Task: estimate the r2SCAN+rVV10 result for pyridine adsorbed on α-cristobalite SiO2(101) with 4.9 single silanols per nm² (0.61 intact molecules per nm²).
Answer: deformation energy of the surface 0.29 eV, adsorbate distortion energy 0.01 eV, interaction energy of adsorbate and substrate frozen in their adsorbed geometries -1.18 eV and nonlocal vdW term of the adsorption energy -0.25 eV

Q: What does r2SCAN+rVV10 give for wurtzite AlN carrying Si on the cation sublattice at 4.17% site occupancy and C on the anion sublattice at 4.17% site occupancy (0 GPa, Al46Si2C2N46 quasirandom supercell, single configuration) (remark: this method missed its lab check)?
A: The ε_∞,⊥ is 4.29 and the electronic dielectric constant along [0001] is 4.48.

Task: estimate the vdW-DF2 result for SiCl4 on p(2×1)-O/Mo(110), 0.5 ML O in threefold hollows (0.89 intact molecules per nm²) (remark: not checked against measurements; at best metastable, as a reacted form is lower in r2SCAN+rVV10).
Answer: E_slab+ads − E_slab − E_ads,free -0.43 eV

Q: What does r2SCAN ΔSCF give for an O atom (neighbours Ga at 1.87 Å (which has 5 O), Ga at 1.89 Å (5 O), In at 2.07 Å (5 O); 3.64 Å from the defect) at an O vacancy (charge +2; the missing O was bonded to 3 In; nearest metals In at 1.9 Å, In at 2.3 Å, In at 2.4 Å, In at 3.1 Å and Ga at 3.2 Å) in amorphous In-Ga oxide (In:Ga = 1:1) (remark: not checked against measurements; a learned potential made the glass; without the cell's charged background, about 0.2 eV higher per unit of positive charge)?
A: The ΔE_B(O 1s) with respect to the pristine-film O average is -0.40 eV.

Q: What does DFT-PBEsol give for a Na_{i} center in cassiterite (stannic oxide) (at the energy minimum of the migration path) (remark: not checked against measurements)?
A: The algebraically smallest eigenvalue of P_ij, the elastic dipole tensor, in the +1 charge state with E_F at the valence-band edge (positive if the crystal expands) is 4.0 eV, the elastic dipole tensor, middle principal component, q = +1, E_F at VBM, positive if the defect expands the lattice is 8.1 eV and the largest elastic dipole eigenvalue at charge +1, Fermi energy at the valence-band maximum (positive if the lattice expands) is 13.8 eV.

Task: estimate the PBE0-D3(BJ)//ωB97X-D3(BJ) result for the bimolecular oxidative-addition reaction between PtCl2(CO)2(g) and CH3CH2I(g) producing Pt(C2H5)Cl2I(CO)2(g) (remark: the same calculation in ωB97M-V missed its lab check on transition metals' reaction enthalpies).
Answer: Δ_rH(298 K) 55.7 kJ/mol

Q: What does scalar-relativistic r2SCAN give for a pair of neutral Al and In atoms in vacuum (most stable electronic state found, E = 0 for the dissociated atoms) (remark: not checked against measurements)?
A: The interatomic potential at 1.8 Å is 3.499 eV, the interatomic potential at 2 Å is 0.633 eV, the interatomic potential at 2.2 Å is -0.753 eV and the interatomic potential at 2.4 Å is -1.324 eV.

Task: estimate the r2SCAN on r2SCAN+rVV10 geometries result for a C atom (bonded to 2 H, N and C; C-N 1.48 Å, C-C 1.54 Å) of intact adsorbed trimethyl(pyrrolidino)silane on Ru(0001), with a quarter layer of O in hcp hollows (2×2) (coverage 0.99 per nm²).
Answer: C Bader charge (ground state) 0.34 e

Task: estimate the r2SCAN+rVV10//rev-vdW-DF2 result for the AlH(CH3)2Cl* + Cu* -> AlH(CH3)Cl* + Cu(CH3)* step on the Al-terminated θ-CuAl2(001) slab (remark: the same calculation in rev-vdW-DF2 missed its lab check; an adsorbate has partly split; the surface itself rearranges; further bonds break past the saddle).
Answer: activation barrier from reactants adsorbed at infinite separation 0.86 eV

Q: What does r2SCAN on r2SCAN+rVV10 geometries give for the reaction Y-O + H2O → Y-OH + H-O of one molecule with one Y-O bond in glassy Y2O3 (at one 2.27 Å bond picked for a low product and as typical, with the attacked Y bonded to 7 O, and the leaving O to 4 Y at angles of 93°, 123° and 133° to the bond) (remark: not checked against measurements; a learned potential made the glass; other bonds change too; the search is unsure in glasses with a metal)?
A: The energy of the molecular precursor state relative to the gas-phase molecule plus the empty glass is 0.63 eV.

Task: estimate the r2SCAN ΔSCF on HSE06 geometries result for an O atom (bonded to 1 Zn at 1.92 Å and 2 In at 2.06 to 2.10 Å; 3.2 Å from the defect's centre; 4.6 Å into the amorphous InGaZnO4 from the interface) at an O vacancy (charge 0; 5.2 Å into the amorphous InGaZnO4 from the interface) in a stack of a-HfO2 on a-InGaZnO4 (remark: atoms' shifts narrowly missed their lab check; one small model of the interface).
Answer: O 1s core-level shift with respect to the mean binding energy in the interior of a-InGaZnO4 without the defect -1.02 eV

Q: What does DFT-HSE06 give for a Be_{Si} center in 4H-silicon carbide (P63mc, #186) (Si_h site, net magnetic moment 1 μB when the charge is -1 and 0 μB when it is -2) (remark: such values missed their lab check)?
A: The free-to-bound emission linewidth at 0 K (electron capture in charge state -1) is 0.53 eV.

Task: estimate the harmonic transition-state theory on rev-vdW-DF2 result for the elementary step CH3OH* + * → CH3* + OH* on W(110) (remark: this method missed its lab check on barriers; a structure isn't fully relaxed).
Answer: log10 k_fwd (s⁻¹) at 200 °C 3.7, log10 k_fwd (s⁻¹) at 300 °C 5.4, log10 k_fwd (s⁻¹) at 400 °C 6.7, log₁₀(k_−1/s⁻¹), reverse step, per site with θ = 1 for each reacting adsorbate, T = 300 °C -10.8 and log10 of the reactive uptake coefficient per gas-surface collision at T = 300 °C -3.3

Q: What does harmonic transition-state theory on RPBE//rev-vdW-DF2 give for the reaction AlH(CH3)2Cl* + ScCl2* → AlH(CH3)Cl* + Sc(CH3)Cl2* on Al/Sc-terminated Al3Sc(111) (remark: the saddle is only one stage's, and another may be higher; the barrier may be too low, as DFT didn't follow the whole path; DFT didn't follow the whole path)?
A: The log10 of the forward reaction rate per site in s⁻¹ at unit coverages and 200 °C is 5.1, the log10 of the forward reaction rate per site in s⁻¹ at unit coverages and 300 °C is 6.2, the log10 of the forward reaction rate per site in s⁻¹ at unit coverages and 400 °C is 7.0 and the log₁₀(k_−1/s⁻¹), reverse step, per site with θ = 1 for each reacting adsorbate, T = 300 °C is 6.5.

Task: estimate the r2SCAN-D4//ωB97X-D3(BJ) result for gaseous CBr2I (name: dibromoiodomethyl radical).
Answer: first adiabatic ionization energy 7.65 eV

Task: estimate the RPBE on r2SCAN+rVV10 geometries result for one scandium atom on a free-standing graphene sheet with a double-vacancy defect (remark: the same calculation in r2SCAN+rVV10 missed its lab check).
Answer: maximum binding energy over all sites, relative to the free atom (positive = bound) 4.41 eV, energy of the transition state for crossing the sheet, with the free atom as zero -3.33 eV, lowest-energy-site energy with respect to an adatom on the pristine monolayer -3.55 eV and energy relative to an adatom on the pristine sheet at the transition state for passing through -2.47 eV

Q: What does r2SCAN-D4//ωB97X-D3(BJ) give for the gas-phase dissociative ionization e⁻ + TeF5 → TeF4 + F⁺ + 2 e⁻ (remark: not checked against measurements)?
A: The reaction threshold energy from thermochemistry at 0 K is 19.49 eV.

Task: estimate the r2SCAN+rVV10 result for the reaction Al* + 3 F* + HCl(g) → Al vacancy + AlF2Cl(g) + HF(g) at a top Al atom (originally bonded to 4 F and 2 O) on amorphous AlOF (in a rebuilt form of the surface, 1.39 nm² cell) (remark: this method missed its lab check on which materials etch; one site of one small amorphous model).
Answer: overall reaction energy per removed atom 5.80 eV

Task: estimate the r2SCAN-D4/SMD//B3LYP-D4 result for the aqueous cleavage of the Si-N bond of Si(NHSiH3)3-NH2 (a cluster model of silicon nitride) by HF (3 further explicit waters, etchant at 1 mol/L, associative path) (remark: this method missed its lab check).
Answer: Gibbs free energy of the reactant complex relative to the separated reactants at 25 °C -3.2 kJ/mol, G_rel of the 1st TS (forming Si–F bond, 25 °C, zero at separated reactants) 13.8 kJ/mol, ΔG(INT) vs. separated reactants (adduct, 25 °C) -46.3 kJ/mol, Gibbs free energy of TS2 (Si–N bond cleavage) relative to the separated reactants at 25 °C -21.5 kJ/mol and free energy of the product complex with respect to the isolated reactants at 25 °C -56.0 kJ/mol

Task: estimate the rev-vdW-DF2 result for the fragmentation Ta(NH)I2(a) → TaI2(a) + NH(a) on (10-11)-oriented ε-TaN with nitrogen termination (remark: this method missed its lab check; the saddle has no imaginary mode on a rigid slab).
Answer: activation energy from the adsorbed reactant 0.93 eV

Q: What does RPBE + a Boltzmann size-effect model give for CrB-type scandium monosilicide (orientation-averaged, single crystal, diffuse surface scattering (p = 0)) (remark: not checked against measurements; its bulk resistivity comes from a calculation that missed its lab check)?
A: The resistivity of a 5 nm wide square wire at 295 K is 90.9 μΩ·cm, the resistivity of a 10 nm wide square wire at 295 K is 60.2 μΩ·cm, the resistivity of a 20 nm wide square wire at 295 K is 44.9 μΩ·cm and the resistivity of a 50 nm wide square wire at 295 K is 36.3 μΩ·cm.

Task: estimate the HSE06 on r2SCAN geometries result for an O atom (bonded to 1 In and 2 Ga; 3.06 Å from the defect) at an O vacancy holding one H (charge +1; as H on metal; the missing O was bonded to 1 In and 2 Ga; nearest metals Ga at 1.8 Å, Ga at 2.0 Å, In at 2.5 Å, In at 3.2 Å and Zn at 3.2 Å) in amorphous InGaZnO4 (cooled at 270 K/ps) (remark: such values missed their lab check; a learned potential made the glass; includes a lasting rearrangement of the glass).
Answer: ¹⁷O QCC (C_Q) 5.76 MHz

Q: What does LC-ωPBE-D3(BJ)/SMD//B3LYP-D4 give for Si-N bond breaking by H2O (aqueous, Si3N4 cluster model Si(OH)2F-NHSiH3) (+3 explicit H2O, pure H2O, associative) (remark: this method missed its lab check)?
A: The Gibbs free energy of the reactant complex relative to the separated reactants at 25 °C is 12.7 kJ/mol, the G_rel of the 1st TS (forming Si–O bond, 25 °C, zero at separated reactants) is 38.1 kJ/mol, the ΔG of the first intermediate (adduct) vs. separated reactants at 25 °C is 26.6 kJ/mol, the relative Gibbs energy of the adduct INT2 (25 °C, separated reactants as zero) is 47.1 kJ/mol, the G_rel of the 3rd TS (H transfer, T = 25 °C, zero at separated reactants) is 54.5 kJ/mol and the ΔG(INT3, adduct) vs. separated reactants at 25 °C is -1.3 kJ/mol.

Task: estimate the ωB97M-V/SMD//B3LYP-D4 result for the aqueous oxidation of the Ge-Ge bond of GeH2(GeH3)-GeH3 (a cluster model of germanium) by H2O2 with H3O⁺ (1 mol dm⁻³ preassociated etchant, 3 further water molecules treated explicitly, oxidation in one elementary step) (remark: this method missed its lab check; probably too high, as this functional overestimates saddles with a long O-O bond).
Answer: Gibbs energy of the transition state relative to the separated reactants (2 Ge-O bonds form, Ge-Ge breaks, O-O breaks and H transfer, 25 °C) 148.3 kJ/mol